Computed values

zinc-blende aluminum phosphide; r²SCAN; a: 5.479 Å; ρ: 2.341 g cm⁻³; nearest-neighbor distance averaged over all atoms: 2.372 Å; distance from aluminum to the closest atom in its first coordination shell: 2.372 Å; distance from Al to its farthest first-shell neighbor: 2.372 Å [measured: a = 5.451 Å (sphalerite, 298 K), density 2.4 g/cm³ (cubic, 300 K)]
Hg6S3SeTe2 (C2/m, #12); LDA; average DOS within approximately ±0.4 eV of the Fermi level: 0.415 states/eV per atom
stannite-type copper cadmium tin selenide, -2.4% biaxial strain in the (100) plane; GGA-PBEsol; frequency of the lowest Γ-point optical mode (negative values denote imaginary frequencies): 38.66 1/cm
TiAuGa (F-43m); GGA-PBEsol (remark: doubtful); mean high-frequency relative permittivity: 24.54; lattice thermal conductivity (κxx + κyy + κzz)/3 at 300 K: 23.67 W/mK; direction-averaged lattice contribution to the thermal conductivity at 300 K with every element isotopically pure: 23.86 W/mK; directionally averaged long-wavelength refractive index: 4.954